[PBEsol+DMFT] Fe3Ir8 (C2/m): long-time d-shell moment in the paramagnet (maximum over sites) = 1.173 μB, largest instantaneous d-shell magnetic moment = 2.150 μB, m*/m_band = 1.798
[PBEsol+DMFT] Co2MoTi3, (101) film, film thickness ~9 Å, {310}-oriented with respect to the parent cubic axes, Ru in place of the outermost Co: long-time d-shell moment in the paramagnet (maximum over sites) = 0.328 μB, largest instantaneous d-shell magnetic moment = 1.777 μB, m*/m_band = 1.281